First-principles data

When La$_2$AuGe$_3$ (P-6m2, #187) is calculated with r2SCAN, the shear modulus is 35 GPa and the Young's modulus is 92 GPa.

When YPt$_2$B$_2$C (I4/mmm, #139) is calculated with r2SCAN, the shear modulus is 89 GPa and the Young's modulus is 236 GPa.

We ran r²SCAN+rVV10 on Mn$_4$Sb$_2$S$_7$ (P-1, #2) and found that its shear modulus is 29 GPa and its Young's modulus is 76 GPa.

When RhSbAs (P2$_1$/c, #14) is calculated with r2SCAN, the shear modulus is 81 GPa and the Young's modulus is 202 GPa.

When Ag$_3$Au$_2$In (C2/m, #12) is calculated with r2SCAN, the shear modulus is 23 GPa and the Young's modulus is 64 GPa.

When GeSiC$_2$ (P3m1, #156) is calculated with r2SCAN, the shear modulus is 180 GPa and the Young's modulus is 420 GPa.

In experiments on Rb2Si4O9 (amorphous), the shear modulus is 18.2 GPa. When Rb$_2$Si$_4$O$_9$ (P6$_3$/m, #176) is calculated with r2SCAN, the shear modulus is 71 GPa and the Young's modulus is 173 GPa.

When NiAs-type MnSe (P6$_3$/mmc, #194) is calculated with r2SCAN, the shear modulus is 33 GPa and the Young's modulus is 86 GPa.

We ran r²SCAN+rVV10 on Cd$_4$ZnS$_5$ (I-4, #82) and found that its shear modulus is 19 GPa and its Young's modulus is 52 GPa.

We ran r2SCAN on orthorhombic Zn2AlSbS2 (Cmc21) and found that its shear modulus is 33 GPa and its Young's modulus is 85 GPa.

We ran r²SCAN+U on HfVO$_4$ (C2/m, #12) and found that its shear modulus is 53 GPa and its Young's modulus is 143 GPa.

When SiP (I4/m, #87) is calculated with r2SCAN, the shear modulus is 36 GPa and the Young's modulus is 84 GPa.

When Bi3Mg6InAl2Te6 (P31m) is calculated with r²SCAN+rVV10, the shear modulus is 16 GPa and the Young's modulus is 42 GPa.

When Mg$_3$VS$_4$ (R-3m, #166) is calculated with r²SCAN+rVV10, the shear modulus is 59 GPa and the Young's modulus is 145 GPa.

When KNaAl$_2$Sb$_8$ (Pm, #6) is calculated with r²SCAN+rVV10, the shear modulus is 16 GPa and the Young's modulus is 40 GPa.

We ran r²SCAN+rVV10 on Mg$_2$TeSe (P3m1, #156) and found that its shear modulus is 14 GPa and its Young's modulus is 39 GPa.

We ran r2SCAN on TaB$_{12}$ (Fm-3m, #225) and found that its shear modulus is 201 GPa and its Young's modulus is 475 GPa.

When ZnSb$_2$ (I4$_1$/amd, #141) is calculated with r2SCAN, the shear modulus is 26 GPa and the Young's modulus is 65 GPa.

When Fe4Zn9 (I-43m) is calculated with r2SCAN, the shear modulus is 52 GPa and the Young's modulus is 135 GPa.

We ran r2SCAN on DyMnB$_4$ (Pbam, #55) and found that its shear modulus is 196 GPa and its Young's modulus is 439 GPa.

When VB3 (C2/m) is calculated with r2SCAN, the shear modulus is 252 GPa and the Young's modulus is 580 GPa.

We ran r²SCAN+U on K$_2$FeAlO$_4$ (I-4, #82) and found that its shear modulus is 29 GPa and its Young's modulus is 75 GPa.

We ran r²SCAN+rVV10 on SrPbNdCoTi$_2$O$_9$ (P3c1, #158) and found that its shear modulus is 97 GPa and its Young's modulus is 250 GPa.

We ran r²SCAN+rVV10 on MgNb$_2$O$_4$ (Pmma, #51) and found that its shear modulus is 125 GPa and its Young's modulus is 304 GPa.